| compound | symmetry | system | theory | remark | result |
|---|---|---|---|---|---|
| SrCuO6I | P312 | - | PBEsol+DMFT | - | largest local d moment surviving at long times in the paramagnet 1.578 μB; largest instantaneous d-electron local moment 1.669 μB |
| Mg12B23C | C2/m | close pair | PET-MAD-S 1.6 (machine-learned potential) | - | defect pairing energy (negative when pairing is favourable) 0.636 eV |
| tetragonal intermetallic Ti4MnAu3 | P4/mmm | - | r²SCAN | - | density of electronic states g(E) within roughly 0.4 eV on either side of the Fermi level 0.712 states/eV per atom; degree of spin polarisation around E_F 8.86 %; highest spin moment of any atom 0.824 μB |
| tetragonal calcium lead telluride (Ca4PbTe5) | I4/mmm | (1 1 0) face, 9.5 Å thick film | LDA | - | E_vac − E_CBM 3.70 eV |
| trigonal lanthanum thallium iodide (LaTlI) | P-3m1 | isolated sheet, 1-layer | HSE06+D3 | - | calculated electronic band gap 0.67 eV |
| SnZnSSe | - | bromine-for-selenium substitution in a sheet, 11.1% Br doping | HSE06 | doubtful | E_vac − E_CBM 4.08 eV |
| Ba6RhSb2 | P31m | neutral N interstitial, 27-atom cell | r²SCAN | - | density of electronic states g(E) within roughly 0.4 eV on either side of the Fermi level 0.718 states/eV per atom |
| hexagonal yttrium germanide (Y5Ge3) | P63/mcm | hafnium-for-yttrium substitution (8-fold site), 1/20 substitution | optB88-vdW | - | density of electronic states g(E) within roughly 0.4 eV on either side of the Fermi level 0.668 states/eV per atom |
| Sc3Pd2Zn7 | C2/m | neutral Sc-on-Zn antisite (site 2 of 3), 36-atom cell | PBEsol | - | density of electronic states g(E) within roughly 0.4 eV on either side of the Fermi level 0.752 states/eV per atom |
| monoclinic intermetallic MoCo4 | C2/m | - | PBEsol | - | mean atomic volume 11.1 Å3/atom |
| orthorhombic intermetallic MnPt2Zn8 | Immm | (0 1 0) face, 10.5 Å thick film | r2SCAN+rVV10 | not the ground state | calculated electronic band gap 0.00 eV |
| GeSi7C7Sn | Cm | neutral Si-on-C antisite (site 2 of 7), 48-atom cell | r²SCAN | - | average outward displacement of the defect's nearest neighbors 0.263 Å; largest displacement of a host atom 0.277 Å |
| monoclinic copper silicide (Cu5Si) | Cm | germanium-for-silicon substitution, 1/6 substitution | PET-MAD-S 1.6 (machine-learned potential) | - | ΔE_sub 0.53 eV |
| MgLa2Ni4Ge3 | P-4m2 | neutral Ge interstitial, 30-atom cell, from the pure elements | r2SCAN+SOC | doubtful: it includes the strain energy of another functional's geometry | E_form 1.07 eV |
| trigonal ZrPt2S2Se4 | P3m1 | - | rVV10 | - | B_0 46 GPa |
| Ru2Al3 | I4/mmm | As substituting for Ru, 1 in 10 | r²SCAN | - | lattice constant a 3.117 Å; c-axis length 14.21 Å; average distance from the dopant site to its 14 nearest neighbors 2.863 Å; relative change in volume per atom 2.126 % |